Computed values

a hexagonal BaAgSb(10-10)/cubic calcium oxide (100) junction was studied in r²SCAN+rVV10 with HSE06 band edges, where its valence band offset ΔEv (positive if lower in CaO) equals 2.52 eV and its conduction band offset ΔEc (positive if lower in CaO) equals -2.43 eV. an orthorhombic praseodymium scandate (001)/cubic germanium(110) junction, coincidence cell 2 was studied in r²SCAN+rVV10 with HSE06 band edges (remark: 4f levels left out), where its valence band offset ΔEv (positive if lower in Ge) equals -3.71 eV and its conduction band offset ΔEc (positive if lower in Ge) equals 1.69 eV.